Relaxed structures from a DFT study of a neutral Bi atom on Si's site in H-covered Si(001)-2×1, strained by +3.0% in its plane

They can include metastable forms and reference structures, such as a clean host or a free molecule. Learned potentials proposed many of the starting structures, and made any amorphous part.

A slab (BiH48Si223, net moment 1 μB), relaxed in r2SCAN+rVV10 with the first 64 atoms held:
272
Lattice="15.836 0 0 0 15.836 0 0 0 32.5" pbc="T T F"
H 1.154 1.98 6
H 2.805 1.98 6
H 5.113 1.98 6
H 6.764 1.98 6
H 9.072 1.98 6
H 10.723 1.98 6
H 13.031 1.98 6
H 14.682 1.98 6
H 1.154 5.939 6
H 2.805 5.939 6
H 5.113 5.939 6
H 6.764 5.939 6
H 9.072 5.939 6
H 10.723 5.939 6
H 13.031 5.939 6
H 14.682 5.939 6
H 1.154 9.898 6
H 2.805 9.898 6
H 5.113 9.898 6
H 6.764 9.898 6
H 9.072 9.898 6
H 10.723 9.898 6
H 13.031 9.898 6
H 14.682 9.898 6
H 1.154 13.857 6
H 2.805 13.857 6
H 5.113 13.857 6
H 6.764 13.857 6
H 9.072 13.857 6
H 10.723 13.857 6
H 13.031 13.857 6
H 14.682 13.857 6
Si 0 1.98 6.942
Si 3.959 1.98 6.942
Si 7.918 1.98 6.942
Si 11.877 1.98 6.942
Si 0 5.939 6.942
Si 3.959 5.939 6.942
Si 7.918 5.939 6.942
Si 11.877 5.939 6.942
Si 0 9.898 6.942
Si 3.959 9.898 6.942
Si 7.918 9.898 6.942
Si 11.877 9.898 6.942
Si 0 13.857 6.942
Si 3.959 13.857 6.942
Si 7.918 13.857 6.942
Si 11.877 13.857 6.942
Si 0 0 8.273
Si 3.959 0 8.273
Si 7.918 0 8.273
Si 11.877 0 8.273
Si 0 3.959 8.273
Si 3.959 3.959 8.273
Si 7.918 3.959 8.273
Si 11.877 3.959 8.273
Si 0 7.918 8.273
Si 3.959 7.918 8.273
Si 7.918 7.918 8.273
Si 11.877 7.918 8.273
Si 0 11.877 8.273
Si 3.959 11.877 8.273
Si 7.918 11.877 8.273
Si 11.877 11.877 8.273
Si 1.979 0.002 9.595
Si 5.938 0 9.605
Si 9.898 0 9.597
Si 13.857 0 9.605
Si 1.98 3.96 9.597
Si 5.938 3.959 9.605
Si 9.897 3.959 9.598
Si 13.857 3.959 9.605
Si 1.979 7.917 9.597
Si 5.938 7.918 9.605
Si 9.898 7.918 9.598
Si 13.857 7.918 9.605
Si 1.98 11.875 9.595
Si 5.938 11.877 9.604
Si 9.898 11.876 9.597
Si 13.857 11.877 9.604
Si 1.979 1.981 10.922
Si 5.938 1.98 10.935
Si 9.898 1.98 10.923
Si 13.857 1.98 10.935
Si 1.979 5.938 10.921
Si 5.938 5.938 10.936
Si 9.897 5.938 10.923
Si 13.857 5.939 10.936
Si 1.979 9.896 10.921
Si 5.938 9.897 10.935
Si 9.898 9.897 10.923
Si 13.857 9.897 10.935
Si 1.979 13.857 10.914
Si 5.938 13.857 10.934
Si 9.898 13.856 10.92
Si 13.857 13.856 10.934
Si 0.013 13.856 12.25
Si 3.946 13.857 12.25
Si 0.009 1.981 12.257
Si 3.95 1.981 12.257
Si 7.925 1.979 12.257
Si 11.87 1.98 12.257
Si 0.009 5.938 12.256
Si 3.95 5.939 12.256
Si 7.925 5.938 12.257
Si 11.87 5.939 12.257
Si 0.009 9.896 12.256
Si 3.95 9.896 12.256
Si 7.925 9.897 12.256
Si 11.87 9.897 12.257
Si 7.926 13.856 12.254
Si 11.869 13.857 12.254
Si 7.927 -0.001 13.582
Si 11.868 -0.001 13.582
Si 0.012 3.96 13.586
Si 3.946 3.961 13.586
Si 7.927 3.959 13.585
Si 11.868 3.959 13.586
Si 0.013 7.916 13.586
Si 3.947 7.917 13.586
Si 7.927 7.918 13.585
Si 11.868 7.918 13.585
Si 0.017 11.879 13.578
Si 3.943 11.88 13.578
Si 7.927 11.878 13.582
Si 11.868 11.878 13.582
Si 0.016 15.833 13.578
Si 3.943 15.834 13.578
Si 1.979 0.001 14.937
Si 1.98 3.96 14.939
Si 5.937 3.959 14.887
Si 9.898 3.957 14.935
Si 13.858 3.959 14.887
Si 1.979 7.917 14.939
Si 5.937 7.918 14.887
Si 9.897 7.92 14.934
Si 13.858 7.918 14.887
Si 1.98 11.876 14.937
Si 5.931 11.884 14.875
Si 9.897 11.879 14.932
Si 13.864 11.884 14.875
Si 5.931 15.829 14.875
Si 9.898 15.834 14.932
Si 13.864 15.829 14.875
Si 5.923 1.969 16.189
Si 13.873 1.969 16.189
Si 5.937 5.938 16.208
Si 13.859 5.938 16.209
Si 5.922 9.908 16.189
Si 13.872 9.908 16.188
Si 5.933 13.856 16.2
Si 13.862 13.856 16.2
Si 1.98 1.981 16.278
Si 9.898 1.977 16.272
Si 1.98 5.938 16.28
Si 9.898 5.938 16.27
Si 1.979 9.895 16.278
Si 9.897 9.899 16.272
Si 1.98 13.856 16.274
Si 9.898 13.856 16.274
Si 7.864 1.958 17.539
Si 11.932 1.958 17.539
Si 7.863 9.919 17.539
Si 11.931 9.919 17.538
Si 3.996 1.978 17.566
Si 15.8 1.978 17.566
Si 3.998 5.938 17.571
Si 7.884 5.938 17.562
Si 11.911 5.939 17.562
Si 15.797 5.938 17.571
Si 3.995 9.899 17.566
Si 15.799 9.899 17.566
Si 3.996 13.856 17.564
Si 7.875 13.856 17.558
Si 11.92 13.856 17.558
Si 15.799 13.857 17.564
Si 4.008 -0.001 18.893
Si 15.787 -0.001 18.893
Si 7.829 3.934 18.858
Si 11.966 3.935 18.858
Si 4.01 3.959 18.897
Si 15.785 3.959 18.897
Si 4.01 7.918 18.897
Si 7.829 7.942 18.858
Si 11.966 7.942 18.858
Si 15.785 7.918 18.897
Si 4.008 11.878 18.893
Si 7.861 11.882 18.89
Si 11.934 11.883 18.89
Si 15.787 11.878 18.893
Si 7.861 15.83 18.89
Si 11.934 15.83 18.89
Si 9.898 3.705 19.947
Si 9.897 8.172 19.947
Si 1.979 -0.001 20.107
Si 1.98 3.955 20.107
Si 1.979 7.922 20.107
Si 1.98 11.878 20.107
Si 9.898 11.912 20.093
Si 9.897 15.801 20.093
Si 5.937 3.954 20.341
Si 13.858 3.955 20.341
Si 5.937 7.922 20.341
Si 13.858 7.923 20.341
Si 5.936 11.882 20.326
Si 13.859 11.882 20.326
Si 5.936 15.831 20.326
Si 13.859 15.831 20.326
Bi 9.898 5.939 21.345
Si 9.898 1.901 21.402
Si 1.98 1.977 21.388
Si 1.98 5.939 21.378
Si 1.979 9.9 21.388
Si 9.898 9.976 21.402
Si 1.979 13.856 21.389
Si 9.898 13.856 21.388
Si 5.933 1.971 21.702
Si 13.862 1.971 21.702
Si 5.902 5.938 21.716
Si 13.893 5.939 21.716
Si 5.934 9.906 21.701
Si 13.862 9.906 21.702
Si 5.936 13.856 21.7
Si 13.859 13.857 21.7
Si 0.137 1.976 22.883
Si 3.822 1.976 22.884
Si 8.048 1.969 22.88
Si 11.747 1.969 22.88
Si 0.159 5.939 22.884
Si 3.8 5.938 22.885
Si 0.137 9.901 22.883
Si 3.822 9.901 22.883
Si 8.048 9.908 22.88
Si 11.747 9.909 22.881
Si 0.135 13.857 22.882
Si 3.824 13.857 22.881
Si 8.05 13.857 22.876
Si 11.745 13.857 22.876
Si 7.885 5.939 23.094
Si 11.91 5.939 23.094
Si 8.682 3.922 24.103
Si 11.113 3.922 24.103
Si 0.772 3.953 24.058
Si 3.188 3.953 24.058
Si 0.771 7.924 24.058
Si 3.188 7.924 24.058
Si 8.682 7.955 24.103
Si 11.114 7.955 24.103
Si 0.771 11.88 24.058
Si 3.189 11.88 24.057
Si 8.689 11.884 24.055
Si 11.106 11.884 24.055
Si 0.771 15.833 24.058
Si 3.188 15.833 24.058
Si 8.689 15.829 24.055
Si 11.106 15.829 24.055
H 0.275 0 25.467
H 3.684 -0.001 25.467
H 8.192 0.001 25.464
H 11.603 0.001 25.464
H 8.225 3.84 25.523
H 11.57 3.839 25.523
H 0.272 3.96 25.466
H 3.687 3.961 25.466
H 0.272 7.917 25.466
H 3.687 7.917 25.466
H 8.225 8.038 25.524
H 11.57 8.038 25.524
H 0.275 11.878 25.467
H 3.684 11.878 25.467
H 8.191 11.877 25.464
H 11.603 11.877 25.464

A slab (BiH48Si223, net moment 0.5 μB), relaxed in r2SCAN+rVV10 with the first 64 atoms held:
272
Lattice="15.836 0 0 0 15.836 0 0 0 32.5" pbc="T T F"
H 1.154 1.98 6
H 2.805 1.98 6
H 5.113 1.98 6
H 6.764 1.98 6
H 9.072 1.98 6
H 10.723 1.98 6
H 13.031 1.98 6
H 14.682 1.98 6
H 1.154 5.939 6
H 2.805 5.939 6
H 5.113 5.939 6
H 6.764 5.939 6
H 9.072 5.939 6
H 10.723 5.939 6
H 13.031 5.939 6
H 14.682 5.939 6
H 1.154 9.898 6
H 2.805 9.898 6
H 5.113 9.898 6
H 6.764 9.898 6
H 9.072 9.898 6
H 10.723 9.898 6
H 13.031 9.898 6
H 14.682 9.898 6
H 1.154 13.857 6
H 2.805 13.857 6
H 5.113 13.857 6
H 6.764 13.857 6
H 9.072 13.857 6
H 10.723 13.857 6
H 13.031 13.857 6
H 14.682 13.857 6
Si 0 1.98 6.942
Si 3.959 1.98 6.942
Si 7.918 1.98 6.942
Si 11.877 1.98 6.942
Si 0 5.939 6.942
Si 3.959 5.939 6.942
Si 7.918 5.939 6.942
Si 11.877 5.939 6.942
Si 0 9.898 6.942
Si 3.959 9.898 6.942
Si 7.918 9.898 6.942
Si 11.877 9.898 6.942
Si 0 13.857 6.942
Si 3.959 13.857 6.942
Si 7.918 13.857 6.942
Si 11.877 13.857 6.942
Si 0 0 8.273
Si 3.959 0 8.273
Si 7.918 0 8.273
Si 11.877 0 8.273
Si 0 3.959 8.273
Si 3.959 3.959 8.273
Si 7.918 3.959 8.273
Si 11.877 3.959 8.273
Si 0 7.918 8.273
Si 3.959 7.918 8.273
Si 7.918 7.918 8.273
Si 11.877 7.918 8.273
Si 0 11.877 8.273
Si 3.959 11.877 8.273
Si 7.918 11.877 8.273
Si 11.877 11.877 8.273
Si 1.98 0 9.597
Si 5.939 0 9.604
Si 9.897 0 9.597
Si 13.857 0 9.6
Si 1.98 3.958 9.598
Si 5.939 3.959 9.604
Si 9.897 3.958 9.598
Si 13.857 3.958 9.604
Si 1.98 7.918 9.598
Si 5.939 7.918 9.604
Si 9.897 7.918 9.598
Si 13.857 7.918 9.603
Si 1.98 11.878 9.598
Si 5.939 11.877 9.604
Si 9.897 11.878 9.598
Si 13.856 11.878 9.604
Si 1.98 1.979 10.922
Si 5.939 1.979 10.934
Si 9.897 1.979 10.922
Si 13.857 1.976 10.93
Si 1.979 5.938 10.922
Si 5.939 5.938 10.934
Si 9.898 5.938 10.922
Si 13.857 5.938 10.932
Si 1.979 9.898 10.922
Si 5.938 9.898 10.934
Si 9.898 9.898 10.922
Si 13.857 9.898 10.932
Si 1.98 13.857 10.922
Si 5.938 13.857 10.934
Si 9.897 13.857 10.922
Si 13.856 13.86 10.93
Si 0.005 1.975 12.251
Si 3.952 1.978 12.256
Si 7.925 1.977 12.255
Si 11.872 1.975 12.251
Si 0.006 5.937 12.254
Si 3.951 5.937 12.255
Si 7.926 5.937 12.255
Si 11.871 5.937 12.254
Si 0.006 9.898 12.254
Si 3.951 9.899 12.255
Si 7.926 9.898 12.255
Si 11.871 9.899 12.254
Si 0.005 13.861 12.251
Si 3.952 13.859 12.255
Si 7.925 13.858 12.256
Si 11.872 13.861 12.251
Si 0.01 0 13.584
Si 3.949 0 13.586
Si 7.928 0 13.586
Si 11.867 0 13.584
Si 0.004 3.953 13.574
Si 3.948 3.958 13.582
Si 7.929 3.957 13.582
Si 11.873 3.953 13.574
Si 0.007 7.918 13.58
Si 3.946 7.918 13.581
Si 7.931 7.918 13.581
Si 11.87 7.918 13.58
Si 0.004 11.882 13.574
Si 3.947 11.879 13.582
Si 7.929 11.878 13.582
Si 11.873 11.883 13.574
Si 1.98 0 14.934
Si 5.938 0 14.889
Si 9.897 0 14.934
Si 13.856 0 14.886
Si 1.971 3.945 14.918
Si 9.906 3.945 14.918
Si 5.939 3.954 14.884
Si 13.857 3.956 14.884
Si 1.977 7.918 14.927
Si 5.938 7.918 14.878
Si 9.9 7.918 14.927
Si 13.856 7.918 14.886
Si 1.97 11.891 14.918
Si 5.938 11.881 14.884
Si 9.906 11.891 14.918
Si 13.856 11.88 14.884
Si 5.938 1.979 16.208
Si 13.856 1.979 16.203
Si 1.957 5.923 16.246
Si 5.938 5.94 16.194
Si 9.92 5.923 16.247
Si 13.857 5.936 16.2
Si 1.957 9.913 16.247
Si 5.938 9.896 16.194
Si 9.92 9.913 16.246
Si 13.856 9.9 16.2
Si 5.939 13.857 16.208
Si 13.857 13.857 16.203
Si 1.978 1.978 16.273
Si 9.899 1.978 16.273
Si 1.978 13.858 16.273
Si 9.899 13.858 16.272
Si 3.975 5.897 17.523
Si 7.902 5.897 17.523
Si 3.975 9.939 17.523
Si 7.902 9.939 17.522
Si 3.996 1.975 17.564
Si 7.881 1.975 17.564
Si 11.914 1.979 17.561
Si 15.798 1.979 17.561
Si 11.918 5.934 17.563
Si 15.795 5.935 17.563
Si 11.918 9.901 17.563
Si 15.795 9.901 17.563
Si 3.996 13.861 17.564
Si 7.881 13.861 17.564
Si 11.915 13.857 17.561
Si 15.799 13.857 17.561
Si 3.802 7.918 18.737
Si 8.075 7.918 18.737
Si 4.008 0 18.898
Si 7.869 0 18.898
Si 11.926 0 18.886
Si 15.787 0 18.886
Si 4 3.95 18.9
Si 7.877 3.95 18.9
Si 11.931 3.957 18.889
Si 15.782 3.957 18.889
Si 11.953 7.918 18.887
Si 15.76 7.918 18.887
Si 4 11.886 18.9
Si 7.877 11.886 18.9
Si 11.931 11.879 18.889
Si 15.782 11.879 18.889
Si 1.976 0 20.107
Si 9.901 0 20.106
Si 1.971 3.951 20.109
Si 9.906 3.951 20.109
Si 1.922 7.918 20.13
Si 9.955 7.918 20.13
Si 1.971 11.885 20.109
Si 9.906 11.885 20.109
Si 5.939 0 20.332
Si 13.856 0 20.312
Si 5.939 3.902 20.328
Si 13.856 3.957 20.324
Bi 5.938 7.918 20.348
Si 13.856 7.918 20.328
Si 5.939 11.934 20.328
Si 13.856 11.879 20.323
Si 1.974 1.975 21.39
Si 9.903 1.975 21.39
Si 1.979 5.923 21.393
Si 9.898 5.923 21.393
Si 1.979 9.913 21.393
Si 9.898 9.913 21.393
Si 1.974 13.861 21.39
Si 9.903 13.861 21.39
Si 5.939 1.954 21.719
Si 13.857 1.973 21.684
Si 13.856 5.937 21.693
Si 13.857 9.899 21.693
Si 5.938 13.882 21.719
Si 13.856 13.863 21.684
Si 5.939 5.718 21.876
Si 5.938 10.118 21.876
Si 0.121 1.973 22.873
Si 3.812 1.975 22.89
Si 8.065 1.975 22.89
Si 11.756 1.973 22.872
Si 0.13 5.934 22.884
Si 3.786 5.904 22.94
Si 8.091 5.904 22.94
Si 11.747 5.934 22.884
Si 0.13 9.902 22.884
Si 3.786 9.932 22.94
Si 8.091 9.932 22.939
Si 11.747 9.902 22.884
Si 0.121 13.864 22.872
Si 3.812 13.862 22.89
Si 8.065 13.862 22.89
Si 11.756 13.863 22.872
Si 0.755 0 24.053
Si 3.171 0 24.062
Si 8.706 0 24.062
Si 11.123 0 24.053
Si 0.732 3.945 24.061
Si 3.143 3.925 24.096
Si 8.734 3.925 24.096
Si 11.145 3.945 24.061
Si 0.767 7.918 24.054
Si 3.188 7.918 24.08
Si 8.689 7.918 24.08
Si 11.11 7.918 24.054
Si 0.732 11.891 24.061
Si 3.143 11.911 24.096
Si 8.734 11.911 24.096
Si 11.145 11.891 24.061
H 0.253 0 25.46
H 3.665 0 25.472
H 8.212 0 25.472
H 11.625 0.001 25.461
H 0.214 3.947 25.463
H 3.637 3.922 25.505
H 8.24 3.922 25.505
H 11.663 3.948 25.463
H 0.275 7.918 25.465
H 3.674 7.918 25.492
H 8.203 7.918 25.492
H 11.602 7.918 25.465
H 0.214 11.889 25.462
H 3.637 11.915 25.505
H 8.239 11.914 25.505
H 11.663 11.889 25.462

A slab (BiH48Si223, net moment 0.4 μB), relaxed in r2SCAN+rVV10 with the first 64 atoms held:
272
Lattice="15.836 0 0 0 15.836 0 0 0 32.5" pbc="T T F"
H 1.154 1.98 6
H 2.805 1.98 6
H 5.113 1.98 6
H 6.764 1.98 6
H 9.072 1.98 6
H 10.723 1.98 6
H 13.031 1.98 6
H 14.682 1.98 6
H 1.154 5.939 6
H 2.805 5.939 6
H 5.113 5.939 6
H 6.764 5.939 6
H 9.072 5.939 6
H 10.723 5.939 6
H 13.031 5.939 6
H 14.682 5.939 6
H 1.154 9.898 6
H 2.805 9.898 6
H 5.113 9.898 6
H 6.764 9.898 6
H 9.072 9.898 6
H 10.723 9.898 6
H 13.031 9.898 6
H 14.682 9.898 6
H 1.154 13.857 6
H 2.805 13.857 6
H 5.113 13.857 6
H 6.764 13.857 6
H 9.072 13.857 6
H 10.723 13.857 6
H 13.031 13.857 6
H 14.682 13.857 6
Si 0 1.98 6.942
Si 3.959 1.98 6.942
Si 7.918 1.98 6.942
Si 11.877 1.98 6.942
Si 0 5.939 6.942
Si 3.959 5.939 6.942
Si 7.918 5.939 6.942
Si 11.877 5.939 6.942
Si 0 9.898 6.942
Si 3.959 9.898 6.942
Si 7.918 9.898 6.942
Si 11.877 9.898 6.942
Si 0 13.857 6.942
Si 3.959 13.857 6.942
Si 7.918 13.857 6.942
Si 11.877 13.857 6.942
Si 0 0 8.273
Si 3.959 0 8.273
Si 7.918 0 8.273
Si 11.877 0 8.273
Si 0 3.959 8.273
Si 3.959 3.959 8.273
Si 7.918 3.959 8.273
Si 11.877 3.959 8.273
Si 0 7.918 8.273
Si 3.959 7.918 8.273
Si 7.918 7.918 8.273
Si 11.877 7.918 8.273
Si 0 11.877 8.273
Si 3.959 11.877 8.273
Si 7.918 11.877 8.273
Si 11.877 11.877 8.273
Si 1.98 0 9.592
Si 5.939 0 9.605
Si 9.897 0 9.597
Si 13.856 0 9.605
Si 1.98 3.958 9.596
Si 5.939 3.959 9.605
Si 9.898 3.959 9.598
Si 13.856 3.959 9.605
Si 1.98 7.918 9.596
Si 5.939 7.918 9.605
Si 9.898 7.918 9.598
Si 13.856 7.918 9.605
Si 1.979 11.878 9.596
Si 5.939 11.877 9.605
Si 9.898 11.877 9.598
Si 13.856 11.877 9.605
Si 1.98 1.976 10.915
Si 5.939 1.979 10.935
Si 9.898 1.979 10.922
Si 13.856 1.979 10.935
Si 1.98 5.938 10.919
Si 5.938 5.938 10.935
Si 9.898 5.938 10.922
Si 13.857 5.938 10.935
Si 1.98 9.898 10.919
Si 5.938 9.898 10.935
Si 9.898 9.898 10.922
Si 13.857 9.898 10.935
Si 1.98 13.86 10.915
Si 5.939 13.857 10.935
Si 9.897 13.857 10.922
Si 13.856 13.857 10.935
Si 0.011 1.975 12.25
Si 3.948 1.975 12.25
Si 0.011 13.861 12.25
Si 3.948 13.861 12.25
Si 7.927 1.978 12.257
Si 11.868 1.979 12.257
Si 0.01 5.937 12.253
Si 3.949 5.938 12.253
Si 7.926 5.937 12.256
Si 11.869 5.938 12.256
Si 0.01 9.898 12.253
Si 3.949 9.899 12.253
Si 7.926 9.898 12.256
Si 11.869 9.899 12.256
Si 7.927 13.857 12.257
Si 11.868 13.858 12.257
Si 0.012 0 13.582
Si 3.947 0 13.582
Si 7.929 0 13.586
Si 11.866 0 13.586
Si 0.019 3.953 13.573
Si 3.94 3.954 13.573
Si 7.929 3.958 13.584
Si 11.867 3.959 13.584
Si 0.015 7.918 13.579
Si 3.944 7.918 13.579
Si 7.926 7.918 13.582
Si 11.869 7.918 13.582
Si 0.019 11.882 13.573
Si 3.94 11.883 13.573
Si 7.929 11.877 13.584
Si 11.867 11.878 13.584
Si 1.98 0 14.933
Si 5.937 0 14.884
Si 9.898 0 14.936
Si 13.858 0 14.883
Si 5.928 3.946 14.869
Si 13.867 3.946 14.869
Si 1.98 3.956 14.932
Si 9.898 3.958 14.937
Si 1.98 7.918 14.935
Si 5.934 7.918 14.878
Si 9.898 7.918 14.927
Si 13.861 7.918 14.878
Si 1.98 11.88 14.932
Si 5.928 11.89 14.869
Si 9.898 11.878 14.937
Si 13.867 11.89 14.869
Si 5.934 1.977 16.201
Si 13.861 1.977 16.201
Si 5.914 5.923 16.176
Si 13.881 5.923 16.176
Si 5.914 9.913 16.176
Si 13.881 9.913 16.176
Si 5.934 13.858 16.201
Si 13.861 13.858 16.201
Si 1.979 1.978 16.273
Si 9.897 1.979 16.277
Si 1.98 5.936 16.271
Si 9.897 5.946 16.272
Si 1.98 9.9 16.271
Si 9.898 9.89 16.272
Si 1.98 13.858 16.273
Si 9.898 13.857 16.277
Si 7.853 5.904 17.525
Si 11.942 5.904 17.525
Si 7.853 9.932 17.525
Si 11.942 9.932 17.525
Si 3.995 1.977 17.562
Si 7.876 1.976 17.559
Si 11.918 1.976 17.559
Si 15.8 1.977 17.562
Si 3.993 5.933 17.562
Si 15.803 5.933 17.562
Si 3.992 9.903 17.562
Si 15.803 9.903 17.562
Si 3.995 13.859 17.562
Si 7.877 13.86 17.559
Si 11.919 13.86 17.559
Si 15.8 13.859 17.562
Si 7.634 7.918 18.759
Si 12.161 7.918 18.759
Si 4.009 0 18.893
Si 7.863 0 18.893
Si 11.932 0 18.893
Si 15.787 0 18.893
Si 4.006 3.955 18.89
Si 7.853 3.951 18.895
Si 11.942 3.951 18.895
Si 15.79 3.955 18.89
Si 3.985 7.918 18.886
Si 15.81 7.918 18.886
Si 4.006 11.881 18.89
Si 7.853 11.885 18.895
Si 11.942 11.885 18.895
Si 15.789 11.881 18.89
Si 1.98 0 20.106
Si 9.898 0 20.099
Si 9.898 3.895 20.086
Si 1.98 3.955 20.106
Si 1.98 7.918 20.111
Bi 9.898 7.918 20.094
Si 1.98 11.881 20.106
Si 9.898 11.941 20.086
Si 5.937 0 20.327
Si 13.858 0 20.327
Si 5.929 3.949 20.328
Si 13.866 3.949 20.328
Si 5.929 11.887 20.328
Si 13.866 11.887 20.328
Si 5.875 7.918 20.353
Si 13.92 7.918 20.353
Si 1.98 1.978 21.387
Si 9.898 1.952 21.394
Si 1.98 5.934 21.384
Si 1.979 9.902 21.384
Si 1.98 13.858 21.387
Si 9.898 13.884 21.394
Si 9.898 5.723 21.53
Si 9.897 10.113 21.53
Si 5.935 1.975 21.703
Si 13.86 1.974 21.703
Si 5.927 5.92 21.705
Si 13.868 5.92 21.705
Si 5.927 9.916 21.705
Si 13.868 9.916 21.705
Si 5.935 13.862 21.703
Si 13.86 13.862 21.703
Si 0.137 1.977 22.881
Si 3.822 1.977 22.881
Si 8.05 1.973 22.883
Si 11.745 1.973 22.883
Si 0.143 5.934 22.885
Si 3.816 5.934 22.885
Si 8.017 5.905 22.942
Si 11.779 5.905 22.942
Si 0.143 9.902 22.885
Si 3.816 9.902 22.885
Si 8.017 9.931 22.942
Si 11.778 9.931 22.942
Si 0.137 13.859 22.881
Si 3.822 13.859 22.881
Si 8.05 13.863 22.883
Si 11.745 13.863 22.883
Si 8.69 7.918 24.048
Si 11.106 7.918 24.048
Si 0.771 0 24.056
Si 3.188 0 24.056
Si 8.688 0 24.059
Si 11.107 0 24.059
Si 8.683 3.925 24.103
Si 11.113 3.925 24.103
Si 0.771 3.954 24.058
Si 3.188 3.954 24.058
Si 0.771 7.918 24.054
Si 3.188 7.918 24.054
Si 0.771 11.883 24.058
Si 3.188 11.882 24.058
Si 8.683 11.911 24.103
Si 11.112 11.911 24.103
H 0.274 0 25.465
H 3.685 0 25.465
H 8.191 0 25.467
H 11.604 0 25.467
H 8.199 3.887 25.516
H 11.596 3.887 25.516
H 0.274 3.957 25.467
H 3.685 3.957 25.467
H 0.275 7.918 25.464
H 3.684 7.918 25.464
H 8.214 7.918 25.464
H 11.581 7.918 25.464
H 0.274 11.879 25.467
H 3.685 11.879 25.467
H 8.199 11.949 25.516
H 11.596 11.949 25.516
